First-principles data

Task: estimate the r2SCAN+rVV10 with HSE06 band edges result for I4/mmm Rb2HgO2(001) on Pm-3m SrTiO3(100).
Answer: VBM of Rb₂HgO₂ relative to SrTiO₃ -0.922 eV and CBM of Rb₂HgO₂ relative to SrTiO₃ -0.864 eV